Computed values

monoclinic CsAgPSe3 in #14 (at 300 K) was studied in r2SCAN+rVV10, where its median mean free path of heat carriers equals 6.9 nm, its median velocity of the phonons responsible for heat conduction equals 1.1 km/s and its median relaxation time of heat-carrying phonons equals 5.5 ps.
Within r2SCAN, Be4TeO7 in F-43m (at 600 K) is found to have a median mean free path of heat carriers of 37 nm, a median velocity of the phonons responsible for heat conduction of 4.5 km/s and a median relaxation time of heat-carrying phonons of 8.9 ps.
CaGeO3 wollastonite in P-1 (at 300 K) was studied in r2SCAN, where its median mean free path of heat carriers equals 45 nm, its median velocity of the phonons responsible for heat conduction equals 3.2 km/s and its median relaxation time of heat-carrying phonons equals 10 ps.
rhombohedral CaTi(BO3)2 in #148 (at 600 K) was studied in r2SCAN, where its median mean free path of heat carriers equals 9.3 nm, its median velocity of the phonons responsible for heat conduction equals 3.9 km/s and its median relaxation time of heat-carrying phonons equals 2.0 ps.
Within r2SCAN, trigonal Ba3HfSn2O9 in #164 (at 600 K) is found to have a median mean free path of heat carriers of 17 nm, a median velocity of the phonons responsible for heat conduction of 3.0 km/s and a median relaxation time of heat-carrying phonons of 4.9 ps.
Within r2SCAN+U, trigonal SrMnSbO6 in #149 (at 600 K) is found to have a median mean free path of heat carriers of 6.6 nm, a median velocity of the phonons responsible for heat conduction of 2.5 km/s and a median relaxation time of heat-carrying phonons of 2.5 ps.
high-pressure delta-vanadia (at 600 K) was studied in r2SCAN, where its median mean free path of heat carriers equals 5.3 nm, its median velocity of the phonons responsible for heat conduction equals 3.8 km/s and its median relaxation time of heat-carrying phonons equals 1.3 ps.
Within r2SCAN, YSc2N3 in Immm (at 300 K) is found to have a median mean free path of heat carriers of 30 nm, a median velocity of the phonons responsible for heat conduction of 4.6 km/s and a median relaxation time of heat-carrying phonons of 5.3 ps.
orthorhombic Ba3GaS4Cl in #62 (at 300 K) was studied in r2SCAN+rVV10, where its median mean free path of heat carriers equals 19 nm, its median velocity of the phonons responsible for heat conduction equals 2.0 km/s and its median relaxation time of heat-carrying phonons equals 7.9 ps.
Within r2SCAN+rVV10, cubic Ho2MgSe4 in #227 (at 600 K) is found to have a median mean free path of heat carriers of 49 nm, a median velocity of the phonons responsible for heat conduction of 1.8 km/s and a median relaxation time of heat-carrying phonons of 20 ps.
half-Heusler ScPtSb (at 300 K) was studied in r2SCAN, where its median mean free path of heat carriers equals 83 nm, its median velocity of the phonons responsible for heat conduction equals 2.2 km/s and its median relaxation time of heat-carrying phonons equals 37 ps.
Within r2SCAN+rVV10, GaPSe4 in I-4 (at 600 K) is found to have a median mean free path of heat carriers of 19 nm, a median velocity of the phonons responsible for heat conduction of 1.8 km/s and a median relaxation time of heat-carrying phonons of 8.9 ps.
Within r2SCAN, orthorhombic BaSi6N8 in #44 (at 600 K) is found to have a median mean free path of heat carriers of 13 nm, a median velocity of the phonons responsible for heat conduction of 3.9 km/s and a median relaxation time of heat-carrying phonons of 3.2 ps.
patronite vanadium tetrasulphide (at 300 K) was studied in r2SCAN+rVV10, where its median mean free path of heat carriers equals 37 nm, its median velocity of the phonons responsible for heat conduction equals 3.4 km/s and its median relaxation time of heat-carrying phonons equals 10 ps.
Within r2SCAN, Cs2Ti(IO3)6 in R-3 (at 300 K) is found to have a median mean free path of heat carriers of 13 nm, a median velocity of the phonons responsible for heat conduction of 1.8 km/s and a median relaxation time of heat-carrying phonons of 7.2 ps.
Within r2SCAN, hexagonal Y5Ge3 in #193 (at 300 K) is found to have a median mean free path of heat carriers of 23 nm, a median velocity of the phonons responsible for heat conduction of 2.7 km/s and a median relaxation time of heat-carrying phonons of 8.8 ps.